formula; space group; case; theory; remark; result; lab value
SrCdP; P-6m2; -; PET-OMat-S (machine-learned potential); -; lowest ω_opt(Γ) (< 0 if imaginary) 49.29 cm⁻¹; -
monoclinic Co3MgO4; P2/m; -3.6% uniaxial strain parallel to [010]; DFT-PBEsol; -; atomic volume 9 Å3/atom; -
rock-salt MgS; Fm-3m; at 5 GPa; r2SCAN0; -; theoretical band gap 5.1 eV; -
Al3Nb3N8; P-6; -; SevenNet-l3i5 (machine-learned potential); -; bulk elastic modulus 134 GPa; -
tetragonal PdPb2; I4/mmm; -; rev-vdW-DF2; without LO-TO splitting; ω_max(Γ) 105 cm⁻¹; -
monoclinic ZnSn2MgO4; Pm; -; DFT-PBEsol; -; "theoretical density 5.618 g cm⁻³; mean nearest-neighbour (NN) spacing 2.060 Å; unit cell dimension a 5.226 Å; length of lattice vector b 3.305 Å; unit cell dimension c 6.691 Å; conventional unit cell angle β 90.51 °"; -
Pt; Fm-3m; -; DFT-PBE; -; "elastic stiffness constant C44 66.29 GPa; Poisson's ratio (Voigt–Reuss–Hill average) 0.396; polycrystalline longitudinal elastic wave velocity vl 3.974 km s⁻¹; aggregate shear-wave velocity VS 1.652 km s⁻¹; Debye characteristic temperature from elastic data 222.8 K"; C44 = 76 GPa (fcc), Poisson's ratio = 0.39 (298 K, annealed), longitudinal speed of sound = 4.15 km/s, transverse speed of sound = 1730 m/s, or 1.73 km/s (293 K), Debye temperature = 230 K (fcc)
trigonal Zn2CdMgO4; P3m1; (0001)-plane biaxial strain: +1.5%; DFT-PBEsol; -; "unit cell dimension a 3.366 Å; unit cell dimension c 10.65 Å; theoretical density 5.269 g cm⁻³; mean nearest-neighbour (NN) spacing 1.997 Å; shortest Cd–neighbor distance in the first coordination shell 2.144 Å; longest Cd bond length in the first coordination shell 2.228 Å"; -
tetragonal NiRh5Ti4; P4/mmm; -; optB88-vdW; doubtful: it includes the strain energy of another functional's geometry; formation energy per atom -0.7 eV/atom; -
trigonal ordered HgS0.5Te0.5; P3m1; -; r2SCANh; doubtful: the k-mesh, or the interpolation on it, may be too coarse; theoretical band gap 0.3 eV; -
orthorhombic PtRuIr2Si8; Pmm2; -; PET-OMat-S (machine-learned potential); without LO-TO splitting; ω_max(Γ) 375 cm⁻¹; -
Zr2N; P42/mnm; +3.6% uniaxial strain along [001]; optB88-vdW; -; electronic density of states near the Fermi level (within about 0.2 eV) 0.553 states/eV per atom; -
orthorhombic Sc2LuN3; Immm; +1.6% uniaxial strain parallel to [001]; DFT-PBE; -; "strain energy 3.278 meV atom⁻¹; applied uniaxial stress (σ > 0 for tension) 5.477 GPa"; -
trigonal SrGeAs2; P3m1; -; DFT-PBE; -; "electronic density of states near the Fermi level (within about 0.2 eV) 0.590 states/eV per atom; average vF 1.931 10⁵ m/s"; -
hexagonal Cu10ScSr; P6/mmm; -; SevenNet-0 (machine-learned potential); -; lowest ω_opt(Γ) (< 0 if imaginary) 50.84 cm⁻¹; -
monoclinic Ni3Pd2Co3; Pm; +2% biaxial strain in (001), no Poisson relaxation; DFT-PBE; -; "mean nearest-neighbour (NN) spacing 2.521 Å; shortest Ni–neighbor distance in the first coordination shell 2.470 Å; longest Ni bond length in the first coordination shell 2.753 Å"; -
tetragonal W4TaGeSi9; I4mm; -; DFT (LDA); -; electronic density of states near the Fermi level (within about 0.4 eV) 0.203 states/eV per atom; -
monoclinic InAgPBr; P2/m; under 3 GPa; DFT-PBEsol; -; electronic density of states near the Fermi level (within about 0.4 eV) 0.275 states/eV per atom; -
orthorhombic GaInPSb; Pmm2; (001)-plane biaxial strain: -2.4%; DFT (LDA); -; "strain energy 8.935 meV atom⁻¹; half-trace of the in-plane stress tensor (compression negative) -2.353 GPa"; -
SnZrS4; -; isolated sheet; DFT (LDA); -; IP 6.6 eV; -
trigonal MoTiN2; P3m1; -; DFT-PBE; -; electronic density of states near the Fermi level (within about 0.4 eV) 0.452 states/eV per atom; -
Ni3AuIn2; P-3m1; -; MACE-MPA-0 (machine-learned potential); -; bulk elastic modulus 135 GPa; -
Ge3Hf3N8; P-6; -2% biaxial strain in the (0001) plane; PET-OMat-S+D3(BJ) (machine-learned potential); -; "strain energy 8.548 meV atom⁻¹; half-trace of the in-plane stress tensor (compression negative) -4.604 GPa"; -
bct In; -; -; DFT-PBEsol; -; elastic stiffness constant C44 11.97 GPa; C44 = 6.5 GPa (tetragonal, single crystal, 298 K, adiabatic)